With r2SCAN-D4//ωB97X-D3(BJ), we obtain for the gas-phase oxidative addition CoCp(CO) + SiH2Cl2 → Co(SiH2Cl)CpCl(CO) (remark: the same calculation in ωB97M-V missed its lab check on activation energies) an enthalpy of activation at 298 K (triplet pathway, from separated reactants) of 20.6 kJ mol⁻¹.
With PBEsol ΔSCF on r2SCAN+rVV10 geometries, we obtain for a C atom (in C16H36MgN4; bonded to 3 H and C; C-C 1.52 Å; one of 8 alike) of reacted bis(N,N'-diisopropylacetamidinato)magnesium (turned into C16H36MgN4 (with H2 from the slab, on O)) on (101) face of alpha-cristobalite SiO2 carrying 4.9 hydroxyls per square nanometre as single silanols (surface coverage 0.61 nm⁻²) (remark: its lab check passed, but had no case like this; other products may be lower) a BE(C 1s) relative to E_vac of the surface prior to adsorption (single-line experimental calibration) of 290.49 eV.
With DLPNO-CCSD(T)/CBS//B3LYP-D4 plus ωB97M-V/SMD solvation, we obtain for the aqueous cleavage of the Si-Si bond of Si(BH3⁻)(SiH3)(OH)-SiH3 (a cluster model of silicon with boron) by OH⁻ (associative attack at 1 molar etchant, with 3 more water molecules included explicitly) (remark: this method missed its lab check; the change with temperature is unreliable; continuum solvation is poor at so high a charge) a log10 of the Eyring rate constant per bond (s⁻¹) at 80 °C and 1 M etchant of -1.0.
Calculations on the reaction I(g) → I(surface) on silver (111) surface, bare before adsorption, with 3.5 × 10¹⁴ I atoms/cm² adsorbed (periodic surface cell, 0.86 nm² in area) with rev-vdW-DF2//r2SCAN+rVV10 (remark: r2SCAN+rVV10 missed its lab check) yield a ΔE_r averaged over coverage from 0 to this value of -2.67 eV.
With HSE06 hybrid DFT, we obtain for Ir on Hf's site in monoclinic HfO2 (P21/c) (net spin 1 μB at charge 0 and 0 μB at charge -1) (remark: the host also self-traps holes; such values missed their lab check) a free-to-bound emission linewidth at 0 K (hole capture in charge state -1) of 0.50 eV.
With DFT (PBEsol), we obtain for Hf0.5Zr0.5O2:Al (Pca2₁, 6.25% cation-site substitution, 1.56% of O sites vacant for charge balance) (coherently strained (001) film, +2% biaxial, disorder represented by one Hf15Zr15Al2O63 quasirandom cell, single ferroelectric domain, 1-axis long, 3-axis parallel to the fluorite-referenced polarization) (remark: not checked against measurements) a clamped-film piezoelectric coefficient d33,f along the film normal of -5.12 pm/V.
With PBE0-D3(BJ)//ωB97X-D3(BJ), we obtain for the gas-phase dissociative ionization e⁻ + GaMe2(SMe) → GaMe(SMe) + CH3⁺ + 2 e⁻ (remark: not checked against measurements) a thermochemical reaction threshold ΔE(0 K) of 13.06 eV.
Calculations on gaseous NHBr (name: bromohydridonitrogen) with CCSD(T)//ωB97X-D3(BJ) (remark: not checked against measurements; spin-contaminated) yield a vertical IE of 10.16 eV.
Calculations on the gas-phase reaction GeH3(NEtMe) → GeH4 + MeN=CHMe with r2SCAN-D4//PBE0-D3(BJ) (remark: not checked against measurements) yield a ΔH‡_298K for a single step of 286.1 kJ mol⁻¹.
Calculations on the reaction CH2CH* + O* → CH2C* + OH* on Ru(10-15) with r2SCAN+rVV10//rev-vdW-DF2 (remark: not checked against measurements) yield an energy change of the surface reaction, each species adsorbed on its own of -0.25 eV.
With RPBE//rev-vdW-DF2, we obtain for CH3CH2CHC adsorbed on the (10-12) facet of NbSi2 with Si as the terminating layer (remark: the same calculation in rev-vdW-DF2 missed its lab check) a formation energy w.r.t. CH4(g) + H2(g) of 4.15 eV.
With r2SCAN ΔSCF on r2SCAN+rVV10 geometries, we obtain for a surface Ru atom (bonded to 6 Al and 4 Ru, and to N of the adsorbate; 0.3 Å above the adsorbate-free surface's top heavy atom; one of 2 alike) beside intact adsorbed ZrCp(NMe2)3 on bare, unpassivated (110) RuAl (surface coverage 1.00 nm⁻²) (remark: its lab check passed, but had no case like this; its calibration, in a metal, may not carry over) a Ru 3d5/2 core-level binding energy relative to E_F (calibrated against one experimental peak) of 278.97 eV.
With LC-ωPBE-D3(BJ)/SMD//B3LYP-D4, we obtain for the aqueous oxidation of the Si-Si bond of SiF-Si across the dimer of a nine-atom cage cut from Si(100) and capped with H (a cluster model of silicon) by H2O2 (3 additional explicit water molecules, 1 M etchant, stepwise oxidation) (remark: this method missed its lab check) a maximum Gibbs energy rise from the reactants or any minimum to a later transition state at 25 °C of 105.5 kJ mol⁻¹ and a log10 of the Eyring rate constant per bond (s⁻¹) at 25 °C and 1 M etchant of -5.7.
With ωB97M-V/SMD//B3LYP-D4 with no outer waters, we obtain for the aqueous conversion of [WO3F(OH)]²⁻ (distorted trigonal bipyramidal, singlet) to [WO2F(OH)3]²⁻ (octahedral, singlet) (balanced by liquid water) (remark: not checked against measurements) a Gibbs energy change under standard-state conditions at 25 °C of 13.7 kJ mol⁻¹.
Calculations on the reaction AlBr3* → AlBr3(g) at the added Al atom (originally bonded to 5 F) on α-AlF3(01-12) with one extra AlF3 formula unit (periodic surface cell, 1.92 nm² in area) with r2SCAN+rVV10 (remark: not checked against measurements; a state may be metastable) yield a desorption energy (E_des) of the etch product of 2.81 eV.
With HSE06 on r2SCAN geometries, we obtain for an In atom (with a share of the trapped electrons; neighbours O at 2.12 and 2.19 Å; nearest metal In at 3.39 Å; 3.6 Å from the defect) at interstitial H (charge -1; as a hydroxyl; nearest metals Zn at 2.5 Å, In at 2.7 Å, In at 2.7 Å, Ga at 2.9 Å and Ga at 3.6 Å) in amorphous InGaZnO4 of low density (4.75 g/cm³) (remark: such values missed their lab check, which had only other elements; a learned potential made the glass; it may ionize in a larger cell; metals trap two of the electrons, and in HSE06 such forms are almost never as stable as charge +1) a C_Q(¹¹⁵In) of 448 MHz and an asymmetry parameter of the nuclear quadrupole interaction of 0.67.
Calculations on the reaction Si-O + NH3 → Si-NH2 + H-O of one molecule with one Si-O bond in amorphous-phase Si2N2O (one bond selected for low E_TS, r = 1.63 Å, θ(Si–O–Si) = 120°, nearest neighbors of attacked Si: 3 O and 1 N, of leaving O: 2 Si) with r2SCAN on r2SCAN+rVV10 geometries (remark: not checked against measurements; a learned potential made the glass) yield a pre-reactive complex energy relative to the separated reactants (free molecule and empty glass) of -0.71 eV.
With PBE0-D3(BJ), we obtain for gaseous [CaCl2]2 an electric dipole moment of 11.10 D, a highest occupied molecular orbital (HOMO) energy of -7.57 eV, a calculated H-L gap of 5.31 eV, a zero-point vibrational energy of 13.8 kJ mol⁻¹, an absolute entropy at 298 K (standard state) of 416 J/(mol K) and a calculated harmonic wavenumber of the strongest IR absorption band of 303 1/cm.
With r2SCAN meta-GGA, we obtain for AlN (P63mc) (wurtzite structure, in tension along [10-10], other stresses relaxed) a lowest vibrational frequency of a small supercell strained 15% in tension (rigid translations removed, imaginary shown as negative) of 5.64 THz.
With HSE06 hybrid DFT, we obtain for an O vacancy with added 2 H near the interface of amorphous HfO2 on amorphous In3GaZn2O8 (0.5 Å into the amorphous In3GaZn2O8 from interface 2) (remark: one site in one model; the defect moves or rebonds away from this site; a lower structure may be missing; the passivant doesn't stay bonded at the defect; its depth differs with its charge; not checked against measurements) a total binding energy with respect to 2 isolated H atoms (positive = stable), Fermi level at the a-In3GaZn2O8 valence band edge of 9.35 eV, an E_bind(2 H) referenced to free atoms, positive for binding, at E_F = midgap of a-In3GaZn2O8 of 7.09 eV and an E_b relative to 2 free H atoms (positive if bound), E_F at the CBM of a-In3GaZn2O8 of 4.82 eV.
With optB88-vdW//PBE0-D3(BJ), we obtain for the gas-phase reaction Cu(P(CH3)3)(acac) → Cu(P(CH3)3) + acac (acac: acetylacetonate) (remark: not checked against measurements) a molar enthalpy of reaction at 298 K of 406.1 kJ mol⁻¹.
Calculations on the surface reaction CH3CH2OH_ads → CH3CHOH_ads + H_ads on Mo(110) with 5.3 × 10¹⁴ cm⁻² of preadsorbed Br (slab area 1.12 × 10⁻¹⁴ cm² per cell) with RPBE//rev-vdW-DF2 (remark: the layer rearranges into a higher form than its reference, and a lower one may exist; the barrier may be too high, as the path starts above the reactants' lowest state) yield an energy barrier for the surface reaction from the adsorbed initial state of 1.29 eV and a reverse barrier referenced to the products adsorbed separately of 0.72 eV.
With r2SCAN+rVV10, we obtain for the reaction [C4H9O3P]H* + MoOCl4 → [C4H9O3P]MoOCl3* + HCl at a full inhibitor layer of butylphosphonic acid (bound by BuPO3H2 → PC4H10O3* + ½ H2; 5.6 per nm²) on bare TiN(100) (1.78 nm² cell) (remark: not checked against measurements; from a constrained structure, not a true saddle; its electronic state is in doubt) a TS energy relative to separated reactants of 4.70 eV.
With r2SCAN-D4//ωB97X-D3(BJ), we obtain for the gas-phase dissociative ionization e⁻ + MoCp2Br2 → MoCp2Br + Br⁺ + 2 e⁻ (remark: not checked against measurements) a thermochemical reaction threshold ΔE(0 K) of 14.24 eV.
Calculations on the gas-phase reaction BaF2 → BaF + F with CCSD(T)//PBE0-D3(BJ) (remark: not checked against measurements) yield a reaction enthalpy for bond cleavage at 298 K of 574.3 kJ mol⁻¹.
Calculations on Al3V (I4/mmm) (0.2 at.% excess V, D022 structure) with PBEsol + dilute-defect thermodynamics (remark: the same calculation in r2SCAN missed its lab check on diffusion in compounds; a lower path may exist; uses lower magnetic states in which it wasn't relaxed) yield an effective activation energy for divacancy-mediated diffusion along the c axis at 300 °C (formation + migration) of 6.27 eV.
With B2GP-PLYP-D3(BJ)//ωB97X-D3(BJ), we obtain for the gas-phase dissociation SbCl2(OEt) → SbCl(OEt) + Cl (remark: not checked against measurements) a dissociation energy at 0 K of 3.53 eV.
With TASK on r2SCAN geometries, we obtain for hexagonal SiC (4H, P6₃mc) with 3.0×10²¹ Te atoms/cm³ occupying 6.25% of the Si positions (uncharged dopants in a regular array, each on a quasi-cubic site next to 4 carbon atoms, r2SCAN lattice as before doping, mirror-only site symmetry, SOC ignored) (remark: not checked against measurements; its carriers are neither clearly free nor bound) a shift of the valence band maximum on doping, referenced to the host atomic cores of -0.134 eV, a band-unfolding weight of the VBM state of 92 % and a Te contribution to the valence band maximum of 2.3 %.
With r2SCAN+rVV10, we obtain for Hf(NEtMe)4 adsorbed on bare Co(0001) (undissociated, 0.68 molecules/nm²) an E_def(surface) of 0.51 eV, an adsorbate strain energy (distortion/interaction analysis) of 1.07 eV, an interaction energy of the deformed adsorbate and surface of -4.11 eV and a nonlocal dispersion contribution to the adsorption energy of -1.43 eV.
Calculations on gaseous Nb(NtBu)(OH)3⁺ (doublet, cation of: (tert-butylimido)trihydroxoniobium) with ωB97X-D3(BJ) yield a r(Nb-N) of 1.865 angstrom, a smallest niobium–oxygen internuclear separation (central atom to ligand) of 1.833 angstrom, a largest Nb–O separation between centre and ligand of 1.846 angstrom, a smallest N–Nb–O bond angle of 107 deg, a largest N–Nb–O bond angle of 110 deg and a smallest O–Nb–O bond angle of 108 deg.
Calculations on the gas-phase reaction Nb(tBu)Cl4 → NbCl4 + tBu with ωB97M(2)//PBE0-D3(BJ) (remark: not checked against measurements) yield a reaction enthalpy for bond cleavage at 298 K of 131.1 kJ mol⁻¹.
Calculations on an N atom (bonded to 2 H and N, and to Ir of the surface; one of 2 alike) of intact adsorbed N2H4 on bare Ir(111) (coverage 0.98 per nm²) with r2SCAN ΔSCF on r2SCAN+rVV10 geometries (remark: not checked against measurements) yield a chemical shift of the nitrogen 1s binding energy relative to N with 2 H and one N as neighbours in N2H4 vapour after adding the work function of the surface without adsorbate of 0.90 eV, an initial-state contribution to the N 1s core-level shift relative to N bonded to 2 H and N in gas-phase N2H4 (work function of the adsorbate-free surface added) of 4.74 eV and a final-state term of the N 1s CLS (ref. N bound to 2 H and N in N2H4 gas, adsorbate-free surface WF added) of -3.84 eV.